First-principles data

When RuCp2 adsorbed on graphite(0001) (molecularly adsorbed at 0.77 per nm²) is calculated with r2SCAN+rVV10, the total Bader charge summed over the adsorbate atoms, net of nuclear charge is -0.01 e and the ΔΦ is -0.03 eV.